vdW-DF2 run on La2Pd2Au3 (C2/m), neutral point defect B_i, 28-atom simulation cell, with respect to the elemental phases (remark: doubtful: it includes the strain energy of another functional's geometry) finished: E_f = 2.78 eV
r2SCAN+D3(BJ) run on Zr2TiSe6 (P-3m1), neutral point defect H_i, 36-atom simulation cell, with respect to the elemental phases finished: E_f = 2.52 eV